## clean TiO2 anatase (101), ordered monolayer of the thiol C12H10S (R-SH → RS* + H*, R = biphenyl-4-yl, H* on a surface anion)
optB88-vdW on rev-vdW-DF2 geometries results
remark: this kind of calculation missed its lab check; at one density or more, protons moved, so the layer isn't quite the equation's product
packing density with the lowest energy per molecule (out of 2.58, 3.45 and 5.17): 2.58 molecules/nm²